Computed values

Formula & Symmetry & Functional & Mean Bader basin volume (Y) [Å³] & Mean Bader basin volume (Cu) [Å³] & Mean Bader basin volume (Sn) [Å³] \\
\hline
Y$_{12}$Cu$_{5}$Sn & Immm & DFT (r2SCAN) & 22.5 & 29.9 & 48.8 \\